DFT results

crystal & case & method & remark & result \\
\hline
the gas-phase ligand exchange RhHCl2 + BH3 → RhH2Cl + BH2Cl & - & PW6B95-D3(BJ)//ωB97X-D3(BJ) & not checked against measurements & 298 K reaction enthalpy -68.7 kJ mol⁻¹ \\
gas-phase reaction Hf(MeCp)2(CH3)2 + cyclo[NHSiH2NHSiH2] → Hf(NHSiH2NHSiH2(cyclo[C(CH3)CHCHCHCH]))(MeCp)(CH3)2 & second reactant: a molecular model of a silazane ring of two Si; surface modeled: silicon nitride & r2SCAN-D4//ωB97X-D3(BJ) & not checked against measurements; the new group bends back onto the metal, which a surface may not allow; a structure keeps a stray imaginary mode & 298 K reaction enthalpy 10.7 kJ mol⁻¹ \\
the gas-phase ligand exchange PtHF5 + SiH4 → PtH2F4 + SiH3F & - & ωB97M-V//ωB97X-D3(BJ) & not checked against measurements; a species has a lower, rearranged form; strong spin-orbit coupling is left out & 298 K reaction enthalpy -615.1 kJ mol⁻¹; ΔG_rxn (100 °C, 1 bar) -620.4 kJ mol⁻¹; ΔG_rxn (200 °C, 1 bar) -621.8 kJ mol⁻¹; ΔG_rxn (300 °C, 1 bar) -623.0 kJ mol⁻¹; ΔG_rxn (400 °C, 1 bar) -624.2 kJ mol⁻¹ \\
the gas-phase ligand exchange WCl6 + Al(N(CH3)2)3 → W(N(CH3)2)Cl5 + Al(N(CH3)2)2Cl & - & ωB97M-V//ωB97X-D3(BJ) & not checked against measurements & 298 K reaction enthalpy -123.9 kJ mol⁻¹; ΔG_rxn (100 °C, 1 bar) -136.3 kJ mol⁻¹; ΔG_rxn (200 °C, 1 bar) -139.5 kJ mol⁻¹; ΔG_rxn (300 °C, 1 bar) -142.7 kJ mol⁻¹; ΔG_rxn (400 °C, 1 bar) -145.9 kJ mol⁻¹ \\